HSE06 run on interstitial H near the interface of SiO2 on Si0.75Ge0.25(001) strained to Si, 2.0 Å into the amorphous SiO2 from interface 2, bonded to 1 O at charge +1, bonded to 1 H at charge -1 (remark: one site in one model; a metastable level; the defect moves or rebonds away from this site; this method missed its lab check) finished: energy of the +1/0 transition level relative to the valence-band edge of Si0.75Ge0.25 = 0.63 eV, EC − Et (+1/0, Si0.75Ge0.25) = 0.28 eV, (+1/0) charge transition level above the a-SiO2 VBM = 4.90 eV, E_CBM(a-SiO2) − ε(+1/0) = 2.57 eV